{"formula": "CaLaCu", "sg": "Cmcm", "xc": "vdW-DF-cx", "atomic volume [Å^3/atom]": 28.6}